First-principles data

formula  system  theory  remark  result
Cl on O's site in amorphous In-Ga oxide (In:Ga = 1:5)  at an O site originally bonded to Ga at 1.85 Å, Ga at 1.90 Å, Ga at 1.91 Å  DFT (r2SCAN)  a learned potential made the glass; not checked against measurements; one site in one model; includes a lasting rearrangement of the glass  reaction energy of filling the O vacancy (negative if favourable) (from ½Cl2, charge 0 when empty and +1 when filled, Fermi level at the conduction band minimum) -1.30 eV; reaction energy of filling the O vacancy (negative if favourable) (from ½Cl2, charge +2 when empty and +1 when filled, Fermi level at the conduction band minimum) -1.37 eV
F on O's site in amorphous In-Zn oxide (In:Zn = 1:5)  at an O site originally bonded to Zn at 1.96 Å, Zn at 1.99 Å, Zn at 2.01 Å, Zn at 2.09 Å  HISS  a learned potential made the glass; not checked against measurements; one site in one model; includes a lasting rearrangement of the glass  reaction energy of filling the O vacancy (negative if favourable) (from ½F2, charge 0 when empty and +1 when filled, Fermi level at the conduction band minimum) -5.21 eV; reaction energy of filling the O vacancy (negative if favourable) (from ½F2, charge +2 when empty and +1 when filled, Fermi level at the conduction band minimum) -5.17 eV
one Cl atom replacing one O atom in a-Ga2O3  3-fold O site, pre-defect bonds to Ga of 1.81/1.89/1.90 Å  hybrid DFT (HSE06)  a learned potential made the glass; not checked against measurements; one site in one model; includes a lasting rearrangement of the glass  reaction energy of filling the O vacancy (negative if favourable) (from ½Cl2, charge 0 when empty and +1 when filled, Fermi level at the conduction band minimum) -0.35 eV
O-site N in amorphous Ga-Zn mixed oxide ([Ga]:[Zn] = 5:1)  averaged over sites  DD-PBE0  a learned potential made the glass; not checked against measurements, and a related check on crystals missed; the sites that gave a value needn't be typical  reaction energy of filling the O vacancy (negative if favourable) (from ½N2, charge +2 when empty and -1 when filled, Fermi level at the conduction band minimum) -3.76 eV